Calculated properties

[rev-vdW-DF2//r2SCAN+rVV10] H-covered Si(110), reaction CH3(g) + H* → CH4(g) (abstraction by a radical) at a surface Si atom, 1.25 nm² cell (remark: r2SCAN+rVV10 missed its lab check on barriers): activation energy E_a measured from the adsorbed state = -0.01 eV, relative energy of the TS (separated reactants = 0) = -0.13 eV, reverse activation barrier E_a,r with respect to the adsorbed products = 1.29 eV, effective activation barrier E_eff (maximum height of any state above any preceding state, desorption included) = 0.11 eV
[rev-vdW-DF2//r2SCAN+rVV10] amorphous SiO₂ with a surface OH density of 4.1 nm⁻², etch step (*O)SiF3 + H2(g) → *OH + SiHF3(g) (H2 breaking the last Si-O back bond; once the site has reacted with 2 HF), at the Si that starts bonded to F at 1.56, F at 1.57, F at 1.57 and O at 1.60 Å, whose 1.60 Å bond breaks, 1.45 nm² cell (remark: r2SCAN+rVV10 missed its lab check on barriers; one patch of a glass that a learned potential made; one site of one small amorphous model; the surface is metastable, as it has a lower form): E_a (from the adsorbed state) = 2.31 eV, relative TS energy (separated reactants = 0) = 2.22 eV, reverse activation barrier with respect to the adsorbed final state = 1.43 eV